DFT results

Calculations on the reaction CH₃C(C)CH₂* + O* → CH₃C(C)CH* + OH* on the Mo(110) surface with r2SCAN+rVV10//rev-vdW-DF2 (remark: the same calculation in rev-vdW-DF2 missed its lab check) yield an activation energy Ea (reference: reactants adsorbed separately) of 1.30 eV.

With transition-state theory on HSE06-D3(BJ)//r2SCAN+rVV10, we obtain for Mo(CO)6 adsorbed on a full inhibitor layer of butylamine (bound by BuNH2 + OH* → C4H10N* + H2O; 3.6 per nm²), less one molecule per cell, on OH-terminated amorphous Al₂O₃ (7.2 OH nm⁻²) (1.11 nm² supercell, gas pressure 10 Pa) (remark: not checked against measurements; one patch of a glass that a learned potential made; the slab has a lower form; with estimated vibrations) a log10 of the equilibrium site occupancy (fraction of sites) by the intact molecule at 250 °C, neglecting reactions of -6.6.